First-principles data

Calculations on a (010) slab of CoFe3Mn (Cmmm) (9.9 Å thick) with HSE yield a density of states within about 0.2 eV of the Fermi level of 0.309 states/eV per atom, a spin polarisation near the Fermi level of -47.81 % and a largest spin moment on one atom of 3.543 μB.
Calculations on a (100) slab of Ga2CuLaMg (I-4m2) (8.5 Å thick) with r2SCAN+SOC yield a density of states within about 0.2 eV of the Fermi level of 0.457 states/eV per atom.
Calculations on the (110) surface of NbMoPt4 (Pmmm) (9.1 Å film) with WC yield a density of states within about 0.2 eV of the Fermi level of 0.827 states/eV per atom.
Calculations on the (100) surface of MnFeCoNi (I-4m2) (3.5 Å film) with HSE yield a density of states within about 0.2 eV of the Fermi level of 0.159 states/eV per atom, a spin polarisation near the Fermi level of 59.81 % and a largest spin moment on one atom of 4.224 μB.
With r²SCAN, we obtain for a (110) slab of GdMg3 (Fm-3m) (5.1 Å thick) (remark: not the ground state) a density of states within about 0.2 eV of the Fermi level of 0.842 states/eV per atom, a spin polarisation near the Fermi level of 48.08 % and a largest spin moment on one atom of 7.501 μB.
Calculations on a (100) slab of Ag4ScY (Cmmm) (10.2 Å thick) with HISS yield a density of states within about 0.2 eV of the Fermi level of 0.518 states/eV per atom.
Calculations on a (100) slab of PbSr2Ge2 (Cmmm) (6.0 Å thick) with r²SCAN yield a density of states within about 0.2 eV of the Fermi level of 0.812 states/eV per atom.
Calculations on the (110) surface of RhCu4Al5 (P4/m) (9.3 Å film) with r2SCAN+rVV10 yield a density of states within about 0.2 eV of the Fermi level of 0.321 states/eV per atom.
With optB88-vdW, we obtain for the (010) surface of TiNbNi (Ima2) (9.1 Å film) a density of states within about 0.2 eV of the Fermi level of 1.246 states/eV per atom.
Calculations on the (110) surface of Sc5Pt4Ga (P4/mmm) (7.0 Å film) with vdW-DF-C09 (remark: doubtful) yield a density of states within about 0.2 eV of the Fermi level of 0.622 states/eV per atom.
Calculations on a (100) slab of IrCuLaGe2 (I-4m2) (4.2 Å thick) with r2SCAN+SOC yield a density of states within about 0.2 eV of the Fermi level of 0.649 states/eV per atom.
With GGA-PBEsol, we obtain for a (110) slab of PdTaTiHf (P4mm) (11.4 Å thick) a density of states within about 0.2 eV of the Fermi level of 1.175 states/eV per atom.
With GGA-PBEsol, we obtain for a (110) slab of RuTi5 (P4/mmm) (8.5 Å thick) a density of states within about 0.2 eV of the Fermi level of 1.210 states/eV per atom.
Calculations on the (0001) surface of Ta2W5 (R-3m) (12.9 Å film) with LDA yield a density of states within about 0.2 eV of the Fermi level of 0.666 states/eV per atom.
Calculations on a (100) slab of Sc5SiS5 (C2/m) (11.0 Å thick) with r²SCAN yield a density of states within about 0.2 eV of the Fermi level of 0.337 states/eV per atom.
Calculations on a (001) film of W5V2 (~14 Å slab cut parallel to {310} of the cubic parent structure, with Ta occupying the outermost W sites) with WC yield a density of states within about 0.2 eV of the Fermi level of 0.760 states/eV per atom.